DFT results

r2SCAN gives Sc4RhZn2Ga (R-3m) a C_abs/V of a small sphere in water (400–700 nm) of 16 μm²/μm³ and a C_abs/V of a small sphere in water (700–1350 nm) of 7.7 μm²/μm³.
r2SCAN gives Ni₉S₈ (Fm3̄m, #225) a bulk modulus K of 103 GPa.